Calculated properties

r2SCAN+rVV10//rev-vdW-DF2 predicts that the β-Mo$_2$N(001) surface reaction MoI$_2$(ad) + H(ad) → MoI(ad) + HI(ad) (Mo/N termination) (remark: this method puts whole depositions too far uphill; the program warned about an electronic state) has a reaction energy (each species adsorbed separately) of 2.45 eV.